Computed values

| compound | space group | case | functional | remark | result |
|---|---|---|---|---|---|
| monoclinic Ga2O3 | - | W-for-Ga substitution, 6-coordinate Ga site, mean Ga–O bond length 2.00 Å, spin-only moments 2 μB (charge +1) and 3 μB (charge 0) | DD-r2SCAN | such values missed their lab check | vertical photoionization energy (electron release from charge 0) 1.99 eV |
| ferroelectric orthorhombic HfO2 | - | F-for-O substitution, O site with 3 Hf ligands, mean bond length 2.10 Å, net spin moment 1 μB when the charge is 0 and 0 μB when it is -1, metastable geometry at charge 0 | HISS | one charge is never the lowest (negative U); such values missed their lab check | vertical photoionization energy (electron release from charge -1) 2.33 eV; vertical emission energy if radiative (hole capture at charge -1) 4.64 eV |
| monoclinic ZrO2 | - | Co-for-Zr substitution, N↑ − N↓ equivalent to 5 μB at q = 0 and 4 μB at q = -1 | HSE | the host also self-traps holes; such energies were too low in their lab check | vertical photoionization energy (hole release from charge 0) 2.21 eV |
| beta-Si3N4 | No. 176 | Ge-for-N substitution, 3-coordinate N site, mean N–Si bond length 1.74 Å, spin-only moments 1 μB (charge -2) and 0 μB (charge -3) | HSE | it has rearranged away from the named sites; one charge is never the lowest (negative U); such energies were too low in their lab check | vertical photoionization energy (electron release from charge -3) 2.36 eV; vertical emission energy if radiative (hole capture at charge -3) 3.41 eV |